Computed values

Compound & Theory & Remark & Phonon thermal conductivity at 300 K [W/(m K)] \\
\hline
amorphous zirconium-iron-nickel (66.7 at.% Zr, 16.6 at.% Fe and 16.6 at.% Ni) & r2SCAN meta-GGA & a learned potential made the glass; this method failed its lab check & 0.62 \\
amorphous tungsten-copper-iron (58 at.% W, 25 at.% Cu and 17 at.% Fe) & r2SCAN meta-GGA & a learned potential made the glass; some cells are partly ordered; this method failed its lab check & 0.54 \\